Computed values

An O atom (of a hydroxyl; neighbours Zn at 2.00 Å (which has 4 O), Zn at 2.03 Å (4 O), Zn at 2.04 Å (4 O); H at 0.978 Å; 0.98 Å from the defect) at interstitial H (charge +1; as a hydroxyl; nearest metals Zn at 2.3 Å, Zn at 2.6 Å, Zn at 2.6 Å, Zn at 2.7 Å and Ga at 2.8 Å) in glassy InGaZnO4 (broadening width 1 eV, energies corrected to reproduce the experimental peak in ZnO) was studied in r2SCAN with half a core hole (remark: not checked against measurements; a learned potential made the glass), where its X-ray absorption cross-section σ at O K-edge peak 1 of 2 equals 1.32 Mb and its σ_peak (O K-edge, 2nd of 2 peaks) equals 1.23 Mb.